DFT-r2SCAN run on LaSiP₃ [P2₁/c, No. 14] (remark: without LO-TO splitting) finished: top zone-centre optical mode = 536 cm-1
r2SCAN+rVV10 run on SnTiSe₄ [P2/m, No. 10] (remark: has imaginary modes; without LO-TO splitting) finished: top zone-centre optical mode = 275 cm-1
DFT-r2SCAN run on Sr3MgV2O9 [P-3m1] (remark: has imaginary modes; without LO-TO splitting) finished: top zone-centre optical mode = 845 cm-1
r2SCAN+rVV10 run on GaSeS [P1, No. 1] (remark: without LO-TO splitting) finished: top zone-centre optical mode = 399 cm-1
r2SCAN+rVV10 run on GaTlI₄ [P2₁/c, No. 14] (remark: without LO-TO splitting) finished: top zone-centre optical mode = 227 cm-1
r2SCAN+U run on K2Mn(SO4)2·2H2O [P-1] (remark: without LO-TO splitting) finished: top zone-centre optical mode = 3610 cm-1
r2SCAN+rVV10 run on Sr₅TeSe₄ [I4/m, No. 87] (remark: without LO-TO splitting) finished: top zone-centre optical mode = 173 cm-1
r2SCAN+U run on PdFe₂MgO₆ [R3, No. 146] (remark: without LO-TO splitting) finished: top zone-centre optical mode = 636 cm-1